Cs5 F10 Nb3 O10 Ta2 [#87] / DFT (r2SCAN) (remark: without LO-TO splitting) / highest Γ-point phonon frequency: 950 1/cm
NdCrTeO6 [P-31c] / r²SCAN+U (remark: 4f moments left out) / magnetic moment: 0.0 μ_B/atom
Hf1 N2 Zr1 [#166] / DFT (r2SCAN) / ω$_{log}$ (r2SCAN): 25.9 meV / London penetration depth λ$_L$ in the clean limit: 34 nm / coherence length ξ of the defect-free superconductor calculated with the r2SCAN functional: 53 nm / relative width of the superconducting gap distribution on the Fermi surface (r2SCAN functional): 48 % / λ⟨ω²⟩ (r2SCAN): 1165 meV²
ZrTaB4 [P6/mmm], (10-12) surface / DFT (r2SCAN) / γ$_{surf}$: 2.3 J/m2
Ca1 Pr1 Se2 [#123], spin-orbit: if heavy / DFT (r2SCAN) / r2SCAN electron-phonon resistivity at 300 K in the lowest-resistivity direction, including any SOC correction: 20.47 μΩ·cm / resistivity anisotropy ρ$_{max}$/ρ$_{min}$ (r2SCAN, with any spin-orbit correction): 1.19 / phonon contribution to the resistivity at 77 K from Ziman's formula with the r2SCAN functional and any spin-orbit coupling (SOC) correction: 4.31 μΩ·cm / r2SCAN phonon-limited temperature coefficient of resistivity α at 300 K with any correction for spin-orbit coupling: 0.350 % per K / τ$_{Drude}$ (300 K, r2SCAN, SOC-corrected where applicable): 10.1 fs / plasma frequency (r2SCAN, with any SOC correction): 4.61 eV
Ag2 Cd1 Sn1 Te4 [#82], temperature: 300 / DFT (r2SCAN) / maximum directional lattice thermal conductivity at 300 K from the Boltzmann transport equation with r2SCAN: 1.39 W/mK / average lattice thermal conductivity κ$_L$ at 300 K without isotope scattering (Boltzmann transport equation, r2SCAN): 1.36 W/mK / four-phonon scattering rate of heat-carrying phonons normalized to their total rate at 300 K (Boltzmann equation, r2SCAN functional): 30.5 % / Λ at κ$_{cum}$/κ$_L$ = 0.5 (r2SCAN phonon BTE, 300 K): 77.9 nm / lattice thermal conductivity κ$_a$ at 300 K from r2SCAN BTE calculations: 1.33 W/mK / κ$_L$ along b at 300 K (r2SCAN, phonon BTE): 1.33 W/mK
O5 Sc6 [#12] / linear response in PBEsol / electron-phonon mass enhancement parameter λ: 0.49
Hf2TiNbN4 [I-4m2] / DFT (r2SCAN) / ρ$_{calc}$: 10.51 g/cc / atomization energy per atom: 7.07 eV atom⁻¹ / DOS at the Fermi level: 0.415 per eV per atom
B3 Nb1 W2 [#63] / r²SCAN+D4, with independent particles / k (film, λ = 248 nm): 2.46 / film refractive index at 248 nm: 2.87
Pt3 Te1 Zn2 [#139] / r²SCAN+rVV10 / ρ$_{calc}$: 13.82 g/cc / ΔE vs. competing phases: 82 meV/atom / atomization energy per atom: 4.50 eV atom⁻¹ / DOS at the Fermi level: 0.39 per eV per atom
Ag2 In2 S5 Zn1 [#8] / hybrid DFT (HSE06) / calculated band gap: 1.2 eV
CaZrO2 [P63/mmc], (0001) surface / DFT (r2SCAN) / γ$_{surf}$: 1.6 J/m2
CaNb3In2 [P4/mmm], (001) surface / DFT (r2SCAN) / vacuum work function: 2.6 eV
wurtzite BAs [P63mc], temperature: 300, carriers: holes, doping: 19 / AMSET in r²SCAN with spin-orbit coupling / thermoelectric power from AMSET for 10¹⁹ holes/cm³ at 300 K: 230 μV K⁻¹
SiTe2 [I-42d], (101) surface / DFT (r2SCAN) (remark: may be polar) / γ$_{surf}$: 0.5 J/m2
Ag1 Ga3 [#123] / r²SCAN+rVV10 / ρ$_{calc}$: 7.73 g/cc / atomization energy per atom: 2.97 eV atom⁻¹ / DOS at the Fermi level: 0.31 per eV per atom
H1 N1 Sn2 Sr6 [#225], temperature: 600, bands: hse06, carriers: holes, doping: 19 / perturbation theory (r²SCAN) / high-frequency dielectric constant used as input to AMSET: 14.6
Ge1 Na1 O4 Rh1 [#11] / DFT (r2SCAN) / mean atomic volume: 12 Å³ per atom
Ca1 K1 O8 Re1 W1 [#13] / an optimally tuned hybrid (PBE-based, with a spin-orbit correction) / calculated E$_g$^dir − E$_g$ (optimally tuned hybrid): 0.00 eV
B3 C9 Mg2 N9 O15 Sr4 [#146] / hybrid DFT (HSE06) / calculated minimum direct band gap: 5.91 eV / ρ$_{calc}$: 3.33 g/cc
FeNiB2 [Amm2] / DFT (r2SCAN) / magnetic moment: 0.0 μ_B/atom
Se1 Sn2 Te1 [#14] / hybrid DFT (HSE06) / calculated band gap: 0.9 eV
Ca1 Cu2 Ga1(10-13) [#194] / DFT (r2SCAN) / vacuum work function: 3.6 eV
Sc4CON2 [P4/mmm], spin-orbit: if heavy / DFT (r2SCAN) / r2SCAN logarithmically averaged phonon energy ħω_log, with the spin-orbit coupling correction if any: 48.1 meV / electron–phonon coupling constant times mean square phonon energy (r2SCAN, including any spin–orbit correction): 691 meV²
Ge1 Pb7 Te8 [#225] / r²SCAN+rVV10 / mean atomic volume: 33 Å³ per atom
Al1 Cd3 Cu1 Te5 [#1] / r²SCAN+rVV10 / calculated band gap: 1.2 eV
Al2 C2 Sc1 [#164] / a learned potential, on a structure that the potential relaxed and DFT didn't / volume of the MLFF-optimized structure without DFT optimization: 11.47 Å³ per atom / ΔE$_f$ with both energy and relaxation from an ML potential instead of DFT: -0.460 eV atom⁻¹ / MLIP energy above competing phases (MLIP-relaxed structure, no DFT relaxation): 97 meV/atom
O3 Pd1 Zn2 [#131] / hybrid DFT (HSE06) / calculated band gap: 1.3 eV
Fe1 H6 Li1 Y1 [#216] / DFT (r2SCAN) / bulk modulus B$_0$: 77 GPa
Se8 Ta5 [#194] / r²SCAN+rVV10 / heat of formation: -0.9 eV atom⁻¹
Ga3 Pt12 Sb1 [#123] / DFT (r2SCAN) / bulk modulus B$_0$: 232 GPa
Heusler Ru2TaAl [Fm-3m] / DFT (r2SCAN) / elastic shear modulus: 150 GPa / elastic modulus: 378 GPa